[BEEF-vdW on rev-vdW-DF2 geometries] adsorbate-free RuAl(110), ordered monolayer of the sulfonic acid C12H26O3S (R-SO3H → RSO3* + ½ H2, R = dodecyl) (remark: this kind of calculation missed its lab check; r2SCAN+rVV10's magnetism here may be an artefact): more stable of the coverages 3.19 and 3.99 by energy per molecule = 3.19 molecules/nm²